First-principles data

When the reaction [C7H18NO2Si]* + Ru(tmm)(CO)3 → [C7H18NO2Si]Ru(tmm)(CO)2* + CO (Ru(tmm)(CO)3 = tricarbonyl(trimethylenemethane)ruthenium) at a full inhibitor layer of (3-aminopropyl)triethoxysilane (bound by APTES + H* → SiC7H18NO2* + C2H6O; 1.4 per nm²) on a-SiO2 (4.1 OH/nm²) (at a gas pressure of 10 Pa, in a 1.45 nm² simulation cell) is calculated with transition-state theory on optB88-vdW//r2SCAN+rVV10 (remark: not checked against measurements; an unconfirmed saddle; one patch of a glass that a learned potential made; other bonds change too; the slab has a lower form; with estimated vibrations), the log₁₀ of the net reaction rate per surface site (s⁻¹) at 150 °C, side reactions ignored is -10.5, the log₁₀ of the net reaction rate per surface site (s⁻¹) at 250 °C, side reactions ignored is -8.9 and the log₁₀ of the net reaction rate per surface site (s⁻¹) at 350 °C, side reactions ignored is -7.7.